Simulation summary

PET-MAD-S 1.6 (machine-learned potential) gives tetragonal AlSr₂VO₆ (space group P4/mmm, No. 123) (remark: without LO-TO splitting) a maximum zone-center phonon frequency (no LO-TO splitting) of 707 cm-1.